At the detailed balance with unit sticking on r²SCAN+rVV10//rev-vdW-DF2 level, atomic Br adsorbed on Mo/Si-terminated tetragonal MoSi2(110) (remark: the same calculation in rev-vdW-DF2 missed its lab check on binding energies) shows a log10 of the desorption rate constant in s⁻¹ (200 °C) of -21.4, a log10 of the desorption rate constant in s⁻¹ (300 °C) of -15.3 and a log10 of the desorption rate constant in s⁻¹ (400 °C) of -11.0.
According to detailed balance with unit sticking on r²SCAN+rVV10//rev-vdW-DF2, NH3* on Rh(211) (remark: the same calculation in rev-vdW-DF2 missed its lab check on binding energies; the slab's lower magnetic state isn't used) has a log10 of the desorption rate constant in s⁻¹ (200 °C) of 1.7, a log10 of the desorption rate constant in s⁻¹ (300 °C) of 3.9 and a log10 of the desorption rate constant in s⁻¹ (400 °C) of 5.5.
At the detailed balance with unit sticking on rev-vdW-DF2 level, HCHO adsorbed on δ-Ni2Si(100) (b < a < c setting) with Ni termination (remark: this method missed its lab check on binding energies) shows a log10 of the desorption rate constant in s⁻¹ (200 °C) of 6.2, a log10 of the desorption rate constant in s⁻¹ (300 °C) of 8.0 and a log10 of the desorption rate constant in s⁻¹ (400 °C) of 9.2.
According to detailed balance with unit sticking on RPBE//rev-vdW-DF2, Mo(CO)6* on Mo(321) (remark: the same calculation in rev-vdW-DF2 missed its lab check on binding energies; some starts fell apart, so it may be short-lived) has a log10 of the desorption rate constant in s⁻¹ (200 °C) of -6.5, a log10 of the desorption rate constant in s⁻¹ (300 °C) of -1.9 and a log10 of the desorption rate constant in s⁻¹ (400 °C) of 1.3.
At the detailed balance with unit sticking on rev-vdW-DF2 level, N2 on the Si-terminated (10-12) surface of TaSi2 (remark: this method missed its lab check on binding energies) shows a log10 of the desorption rate constant in s⁻¹ (200 °C) of 11.8, a log10 of the desorption rate constant in s⁻¹ (300 °C) of 12.4 and a log10 of the desorption rate constant in s⁻¹ (400 °C) of 12.8.
At the detailed balance with unit sticking on rev-vdW-DF2 level, TiI3* on Si-terminated TiSi(210) (cell axes b < c < a) (remark: this method missed its lab check on binding energies) shows a log10 of the desorption rate constant in s⁻¹ (200 °C) of -21.2, a log10 of the desorption rate constant in s⁻¹ (300 °C) of -14.4 and a log10 of the desorption rate constant in s⁻¹ (400 °C) of -9.6.
At the detailed balance with unit sticking on r²SCAN+rVV10//rev-vdW-DF2 level, CoCl2 adsorbed on the Co/Si termination of CoSi(100) (remark: the same calculation in rev-vdW-DF2 missed its lab check on binding energies; the slab's lower magnetic state isn't used) shows a log10 of the desorption rate constant in s⁻¹ (200 °C) of -17.9, a log10 of the desorption rate constant in s⁻¹ (300 °C) of -11.7 and a log10 of the desorption rate constant in s⁻¹ (400 °C) of -7.4.
According to detailed balance with unit sticking on r²SCAN+rVV10//rev-vdW-DF2, Al(N(CH3)2)2I adsorbed on the Al-terminated γ-TiAl(110) surface (remark: the same calculation in rev-vdW-DF2 missed its lab check on binding energies; the slab's lower magnetic state isn't used) has a log10 of the desorption rate constant in s⁻¹ (200 °C) of -12.0, a log10 of the desorption rate constant in s⁻¹ (300 °C) of -6.4 and a log10 of the desorption rate constant in s⁻¹ (400 °C) of -2.5.